crystal; space group; system; theory; remark; result
monoclinic HfO2; -; complex formed by substitutional S on the O site and substitutional S on the O site, lowest formation energy configuration for each q; HSE; "the supercell may bias an open shell's anisotropy; not checked against measurements"; "∂E^f/∂ε_biax, (001) plane, tensile ε > 0, q = -1, EF = VBM -543 meV/%; formation energy change per unit tensile strain under [100] uniaxial stress, q = -1, EF at the valence band maximum -111 meV/%"
α-quartz SiO2; P3221; complex formed by substitutional C on the Si site and substitutional Sn on the Si site, lowest formation energy configuration for each q; DD-r2SCAN; "the supercell may bias an open shell's anisotropy; not checked against measurements"; "∂E^f/∂ε_biax, (001) plane, tensile ε > 0, q = +1, EF = VBM 29 meV/%; rate of change of the formation energy with uniaxial-stress tensile strain along [100], q = +1, Fermi energy at the valence band edge, lowest value over orientations -32 meV/%; max. dE_f/dε over orientations (uniaxial stress ∥ [100], tensile ε > 0, q = +1, EF = E_VBM) 89 meV/%"